## titanium nitride (TiN) (space group Fm-3m, no. 225), random substitution of nitrogen by oxygen, 2.9 per 100 lattice sites, or 6% of the N sites, atoms at rest, averaged over directions
r2SCAN + Kubo-Greenwood on PBEsol geometries results
remark: not checked against measurements
residual resistivity ρ_0: 14.1 uOhm cm
residual resistivity per unit defect concentration: 4.9 μΩ cm per % of sites

## titanium disilicide (TiSi2) (space group Fddd, no. 70), random substitution of silicon by boron, 6.2 per 100 lattice sites, or 9% of the Si sites, atoms at rest, averaged over directions
LDA + Kubo-Greenwood on PBEsol geometries results
remark: not checked against measurements
residual resistivity ρ_0: 19.3 uOhm cm
residual resistivity per unit defect concentration: 3.1 μΩ cm per % of sites

## ditantalum nitride (Ta2N) (space group P-3m1, no. 164), random substitution of nitrogen by boron, 12.1 per 100 lattice sites, or 36% of the N sites, atoms at rest, averaged over directions
LDA + Kubo-Greenwood on PBEsol geometries results
remark: not checked against measurements
residual resistivity ρ_0: 30.2 uOhm cm
residual resistivity per unit defect concentration: 2.5 μΩ cm per % of sites

## NiSi (space group Pnma), randomly placed Si vacancies, 3.1 per 100 lattice sites, or 6% of the Si sites, atoms at rest, averaged over directions
PBEsol + Kubo-Greenwood results
remark: not checked against measurements; a cell changed shape, which a film might not allow
residual resistivity ρ_0: 35.9 uOhm cm
residual resistivity per unit defect concentration: 11 μΩ cm per % of sites

## IrSi (space group Pnma), randomly placed interstitial O atoms, 12.0 per 100 lattice sites, atoms at rest, averaged over directions
LDA + Kubo-Greenwood on PBEsol geometries results
remark: not checked against measurements; the true value may be far higher, owing to localization; part may come from the host's own distortion; a cell changed shape, which a film might not allow
residual resistivity ρ_0: 417 uOhm cm
residual resistivity per unit defect concentration: 35 μΩ cm per % of sites

## ZrAl (space group Cmcm), randomly placed Al vacancies, 6.2 per 100 lattice sites, or 12% of the Al sites, atoms at rest, averaged over directions
r2SCAN + Kubo-Greenwood on PBEsol geometries results
remark: not checked against measurements; run without spin, though such a defect may be magnetic
residual resistivity ρ_0: 129 uOhm cm
residual resistivity per unit defect concentration: 21 μΩ cm per % of sites

## ruthenium aluminide (RuAl) (space group Pm-3m, no. 221), random substitution of ruthenium by chlorine, 2.8 per 100 lattice sites, or 6% of the Ru sites, atoms at rest, averaged over directions
PBEsol + Kubo-Greenwood results
remark: not checked against measurements
residual resistivity ρ_0: 43.4 uOhm cm
residual resistivity per unit defect concentration: 15 μΩ cm per % of sites

## amorphous Ir20Al80, melt-quenched, atoms at rest
LDA + Kubo-Greenwood on PBEsol geometries results
remark: the same calculation in r2SCAN missed its lab check on glasses; a learned potential made the glass
residual resistivity ρ_0: 163 uOhm cm

## non-crystalline Sc80Al20, melt-quenched, atoms at rest
PBEsol + Kubo-Greenwood results
remark: the same calculation in r2SCAN missed its lab check on glasses; a learned potential made the glass
residual resistivity ρ_0: 214 uOhm cm

## TiAl (space group P4/mmm), randomly placed Ti vacancies, 2.9 per 100 lattice sites, or 6% of the Ti sites, atoms at rest, averaged over directions
LDA + Kubo-Greenwood on PBEsol geometries results
remark: not checked against measurements
residual resistivity ρ_0: 45.9 uOhm cm
residual resistivity per unit defect concentration: 16 μΩ cm per % of sites

## lithium aluminide (LiAl) (space group Fd-3m, no. 227), vacancies created by randomly removing Li atoms, 6.2 per 100 lattice sites, or 12% of the Li sites, atoms at rest, averaged over directions
r2SCAN + Kubo-Greenwood on PBEsol geometries results
remark: not checked against measurements; the extrapolation to zero broadening is over 20% unsure; the cells have too few levels near the Fermi level for a sure extrapolation; unreliable and perhaps mostly an artifact, as the method gives even the perfect crystal a sizable resistivity
residual resistivity ρ_0: 12.0 uOhm cm
residual resistivity per unit defect concentration: 1.9 μΩ cm per % of sites

## TaC (space group Fm-3m), randomly placed H atoms on C sites, 5.8 per 100 lattice sites, or 12% of the C sites, atoms at rest, averaged over directions
r2SCAN + Kubo-Greenwood on PBEsol geometries results
remark: not checked against measurements
residual resistivity ρ_0: 68.2 uOhm cm
residual resistivity per unit defect concentration: 12 μΩ cm per % of sites

## W (space group Im-3m), randomly placed interstitial H atoms, 12.0 per 100 lattice sites, atoms at rest, averaged over directions
LDA + Kubo-Greenwood on PBEsol geometries results
remark: not checked against measurements
residual resistivity ρ_0: 8.6 uOhm cm
residual resistivity per unit defect concentration: 0.72 μΩ cm per % of sites

## W2N (space group I41/amd), randomly placed N vacancies, 3.1 per 100 lattice sites, or 9% of the N sites, atoms at rest, averaged over directions
LDA + Kubo-Greenwood on PBEsol geometries results
remark: not checked against measurements
residual resistivity ρ_0: 44.4 uOhm cm
residual resistivity per unit defect concentration: 14 μΩ cm per % of sites

## OsAl intermetallic (space group Pm-3m, no. 221), random substitution of osmium by aluminum, 6.1 per 100 lattice sites, or 12% of the Os sites, atoms at rest, averaged over directions
LDA + Kubo-Greenwood on PBEsol geometries results
remark: not checked against measurements; spin-orbit coupling, which is left out, would probably raise it
residual resistivity ρ_0: 60.7 uOhm cm
residual resistivity per unit defect concentration: 9.9 μΩ cm per % of sites

## tantalum (Ta) (space group Im-3m, no. 229), O atoms dispersed at random in the lattice interstices, 3.0 per 100 lattice sites, atoms at rest, averaged over directions
r2SCAN + Kubo-Greenwood on PBEsol geometries results
remark: not checked against measurements
residual resistivity ρ_0: 13.8 uOhm cm
residual resistivity per unit defect concentration: 4.6 μΩ cm per % of sites